Si2CN4 (space group Aea2), Rh on Si's site by r2SCAN → distance from the Rh atom to its nearest neighbour, N (charge -1) 1.98 Å, displacement of the Rh atom from the lattice site (charge -1) 0.45 Å, distance from the Rh atom to its nearest neighbour, N (charge -3) 2.16 Å, displacement of the Rh atom from the lattice site (charge -3) 0.86 Å, distance from the Rh atom to its nearest neighbour, C (charge -4) 1.97 Å, displacement of the Rh atom from the lattice site (charge -4) 1.04 Å